Computed values

formula  space group  system  functional  remark  surface energy σ [J/m2]  experiment
Hf3N4  C2/m  (001) surface, 5.4 Å film  PET-MAD-S 1.6 (machine-learned potential)  -  1.59  -
RuTa (100) surface  No. 65  12.2 Å film  r2SCAN meta-GGA  -  3.20  -
PtRuO4 (010) surface  No. 14  4.5 Å film  r2SCAN meta-GGA  -  1.66  -
In5PAs4  Imm2  (010) surface, 10.7 Å film  PET-MAD-S 1.6 (machine-learned potential)  -  0.60  -
Fe5Si (10-10) surface  No. 164  6.8 Å film  r2SCAN meta-GGA  doubtful: it includes the strain energy of another functional's geometry  2.52  -
BiCuBaSe3 (010) surface  No. 11  4.2 Å film  r²SCAN+SOC  doubtful: it includes the strain energy of another functional's geometry  0.37  -
Ni2SeTe2 (001) surface  No. 2  14.9 Å film  DFT-LDA  doubtful: it includes the strain energy of another functional's geometry  0.37  -
Ga2Cu2ScMg (11-20) surface  No. 164  10.6 Å film  vdW-DF3-opt1  doubtful: it includes the strain energy of another functional's geometry  1.53  -
Al2AsSb  Pmc21  (010) surface, 7.2 Å film  r2SCAN meta-GGA  -  0.60  -
AlNi2Mg (110) surface  No. 225  4.1 Å film  PET-OMat-S (machine-learned potential)  -  1.20  -
W2Sc2C3 (001) surface  No. 12  15.5 Å film  r²SCAN+SOC  doubtful: it includes the strain energy of another functional's geometry  2.26  -
MgSc2Co  P4/mmm  (110) surface, 8.8 Å film  DFT (PBEsol)  -  1.22  -
TiWCr2N2  P4mm  (110) surface, 4.1 Å film  HSE06 hybrid DFT  doubtful: it includes the strain energy of another functional's geometry  2.17  -
ScRbS2 (11-20) surface  No. 166  5.7 Å film  r²SCAN+D3(BJ)-ATM  -  0.75  -
Ga3InP2As2 (010) surface  No. 8  6.0 Å film  r2SCAN meta-GGA  -  0.79  -
TlAcSe2 (11-20) surface  No. 166  13.5 Å film  DFT (PBEsol)  -  0.60  -
Ag5Pd (100) surface  No. 65  8.1 Å film  r2SCAN meta-GGA  -  1.10  -
Ni5Pd2Co2 (100) surface  No. 12  10.2 Å film  r2SCAN meta-GGA  -  2.61  -
TiSnO3 (010) surface  No. 11  7.5 Å film  DFT (PBEsol)  -  0.49  -
NbTa2ZrN4 (110) surface  No. 99  11.0 Å film  TM  doubtful: it includes the strain energy of another functional's geometry  1.53  -
AlAg2 (100) surface  No. 129  10.0 Å film  r2SCAN meta-GGA  -  1.04  -
wurtzite cuprous hydride (11-20) surface  -  7.1 Å film  PET-OMAD-S (machine-learned potential)  -  0.50  -
MgZr2Mo  P4/mmm  (110) surface, 4.8 Å film  r2SCAN meta-GGA  -  1.62  -
fcc nickel (110) surface  -  4.9 Å film  EAM (force field)  -  2.05  Ni (Fm-3m): mean surface energy = 1.82 J/m²
NbTi (110) surface  No. 129  6.9 Å film  r2SCAN meta-GGA  -  2.04  -
Zn4Pd5Sc (110) surface  No. 123  4.5 Å film  AM05  doubtful: it includes the strain energy of another functional's geometry  1.46  -
InCoRhSc (110) surface  No. 216  4.4 Å film  r2SCAN meta-GGA  -  1.57  -
magnesium carbodiimide (MgCN2)  No. 166  (10-10) facet, 7.5 Å film  r²SCAN+rVV10  -  1.70  -
CuAg4 (110) surface  No. 123  6.1 Å film  r²SCAN+D3(BJ)  -  1.47  -
Zn3Sr (11-20) surface  No. 166  8.6 Å film  r2SCAN meta-GGA  -  0.84  -
VCrIrSi  F-43m  (110) surface, 4.1 Å film  DFT (PBEsol)  doubtful  2.36  -
strontium yttrium tantalate (Sr2YTaO6)  No. 14  (010) facet, 5.9 Å film  DFT-LDA  doubtful: it includes the strain energy of another functional's geometry  1.40  -